Computed values

[PET-OMat-S (machine-learned potential)] NaBH4 (sodium tetrahydridoborate) [P42/nmc], (001) surface, 8.7 Å film: surface energy = 0.12 J/m2
[PBEsol] CoCu3 intermetallic [Cmcm]: lattice constant a = 7.202 Å, lattice constant b = 7.031 Å, lattice constant c = 3.515 Å
[LDA] thenardite (Na2SO4) [Fddd], V substituting for S, 16.7% V: net spin moment of the cell = 0.999 μB, largest spin moment on one atom = 0.139 μB
[PBEsol] body-centered cubic elemental lithium: Poisson's ratio (Hill average) = 0.359 [experiment: Poisson's ratio 0.362 (bcc, 298 K, annealed)]
[EAM (force field)] Fe4Co3NiAl8 intermetallic [Pm-3m]: shear modulus (Hill average) = 38.56 GPa, Young's modulus (Hill average) = 104.0 GPa, highest zone-centre vibration of the computed cell = 343.6 cm⁻¹, energy of mixing from FeNiAl2 and FeCoAl2 in the Fm-3m structure = 0.111 meV/atom, Poisson's ratio (Hill average) = 0.349, longitudinal speed of sound in a polycrystal = 5.599 km/s
[LDA] BaCaAl7Ga intermetallic [P2]: density of states within about 0.4 eV of the Fermi level = 0.290 states/eV per atom
[AM05] kesterite copper zinc tin selenide [I-4], neutral antisite Cu on the Sn sublattice (CuSn), 32-atom cell, from the pure elements (remark: doubtful: it includes the strain energy of another functional's geometry): formation energy = 1.50 eV
[r²SCAN] Al3AsPSb [C2221] (remark: doubtful): electron effective mass = 0.35 m_e
[PBE] Ag2BrI [C2/m], (100) surface, 12.8 Å film (remark: doubtful: the cells may differ in a second way, such as a distortion that only some of them made, so their differences needn't come from the stated change): electron affinity = 4.28 eV
[HSEsol] Pd2TeSe3 [P21], two-dimensional structure, 2 layers: computed band gap = 1.22 eV
[LDA] Zr4S2Se3Te3 [P3m1], I atom occupying a Te lattice site (ITe) (site 3 of 3), 1 in 9 (remark: doubtful: the moment doesn't fit the electron count, so bands are partly filled on this k-mesh): computed gap between filled and empty levels = 0.000 eV
[HSEsol] Sc3AlN4 (scandium aluminum nitride) [C2/m], (010) surface, 4.6 Å film: computed band gap = 1.23 eV